Simulation summary

r2SCAN run on Ge dangling bond (backed by two Si and one Ge) with N in place of the Ge near the interface of SiO2 on relaxed Si0.75Ge0.25(001), Si0.75Ge0.25 side of interface 1, d = 0.9 Å (remark: one site in one model; shallow levels aren't counted) finished: stable charge across the gap of Si0.75Ge0.25 = 0.00 e
TASK run on In on Si's site near the interface of pseudomorphic Si0.75Ge0.25 on Si(001), Si0.75Ge0.25 side of interface 1, d = 3.4 Å (remark: one site in one model; shallow levels aren't counted) finished: stable charge across the gap of Si0.75Ge0.25 = -1 e